Crystal; Space group; System; Theory; Geometry-optimised interlayer separation (layers 1 and 2 from the top) [Å]; Geometry-optimised interlayer separation (layers 2 and 3 from the top) [Å]; Geometry-optimised interlayer separation (layers 3 and 4 from the top) [Å]
hexagonal WC; P-6m2; free-standing 1.28 nm thick (0001) film, 9-layer slab, W-terminated on both sides; r2SCAN meta-GGA; 1.355; 1.443; 1.416
cubic Cu; Fm-3m; free-standing 1.07 nm thick (100) film, 6-atomic-layer slab, ordered O adsorption on the top side at a coverage of 7.8 × 10¹⁴ atoms/cm²; r2SCAN meta-GGA; 1.897; 1.787; 1.804
tetragonal CuAl2; I4/mcm; free-standing 1.84 nm thick (110) film, 17-atomic-layer slab with two Al-terminated surfaces, each cleaved 1.35 Å above the underlying Al layer, top side carrying an ordered H adlayer of 4.9 × 10¹⁴ atoms/cm²; r2SCAN meta-GGA; 1.411; 0.688; 0.805
NiSi2; Fm-3m; free-standing 2.18 nm thick (111) film, 21 atomic layers, both faces Si-terminated and cut 0.78 Å above the next Ni layer; r2SCAN meta-GGA; 0.709; 0.688; 1.592